Calculated properties

| Crystal | System | Functional | Remark | Projection of the CBM state onto Ti [%] | Difference in conduction band edge energy between spin channels (minority minus majority) [eV] |
|---|---|---|---|---|---|
| heavily titanium-doped GaN (P63mc, 6.25% of the gallium replaced, 2.7×10²¹ dopant atoms/cm³) | periodic array of neutral dopants, at the undoped r2SCAN lattice, site symmetry m, no spin-orbit coupling | TASK on r2SCAN geometries | not checked against measurements; another form is close in energy, and other methods may prefer it; dopant states pin the Fermi level, so the carrier count is an estimate | 0.8 | 0.032 |